First-principles data

r2SCAN run on amorphous multicomponent oxide with In, Ga and Zn cations in a mole ratio of 2:1:1, In atom (neighbours O at 2.10, 2.24, 2.26, 2.27, 2.31 and 2.35 Å; nearest metal Ga at 3.10 Å; 4.53 Å from the defect) at an O vacancy (charge +1; the missing O was bonded to 2 In and 1 Ga; nearest metals In at 2.0 Å, In at 2.1 Å, Ga at 2.8 Å, Zn at 3.7 Å and Ga at 3.8 Å) (remark: not checked against measurements; a learned potential made the glass; this method's Ga and In couplings were 30 to 70% too small in two measured radicals; the isotropic part lacks core polarization; this form is never the stable one in HSE06) finished: isotropic hyperfine constant A_iso of ¹¹⁵In = 34.9 MHz, weakest principal hyperfine coupling to the indium-115 nucleus = 34.4 MHz, ¹¹⁵In hyperfine coupling tensor principal component (intermediate in magnitude) = 34.7 MHz, ¹¹⁵In hyperfine interaction along the principal axis of strongest coupling = 35.5 MHz
BEEF-vdW on rescaled rev-vdW-DF2 geometries run on As in place of one N atom 4.3 Å below the TiN(100) surface (remark: the same calculation in rev-vdW-DF2 missed its lab check on pure metals; run without spin, though it may be magnetic) finished: substitution energy (As taken from gaseous AsH3 minus 3/2 H2, N returned to gaseous NH3 minus 3/2 H2) = 4.55 eV
rev-vdW-DF2//r²SCAN+rVV10 run on methylated amorphous SiO2 with 2.8 Si-CH3/nm² and 1.4 OH/nm² (model of SiOCH), reaction O-H* + Ru(EtCp)2 → O-Ru(EtCp)* + EtCpH (Ru(EtCp)2 = bis(ethylcyclopentadienyl)ruthenium), 1.45 nm² cell (remark: r2SCAN+rVV10 missed its lab check on barriers; a higher saddle may lie on the way; one patch of a glass that a learned potential made; the slab may have a lower form) finished: energy barrier with respect to the adsorbed state = 1.98 eV, apparent barrier (transition state vs. separated reactants) = 1.20 eV
HSE06 ΔSCF on r²SCAN+rVV10 geometries run on amorphous InGaZnO4 with a surface OH density of 6.9 nm⁻², C atom (bonded to 3 H and N; one of 8 alike) of intact adsorbed Sn(NMe2)4, coverage 0.86 per nm² (remark: its lab check passed, but had no case like this; one small patch, and a learned potential made the glass; the surface is metastable, as it has a lower form; at best metastable, as a reacted form is lower) finished: BE(C 1s) relative to E_vac of the surface prior to adsorption (single-line experimental calibration) = 290.64 eV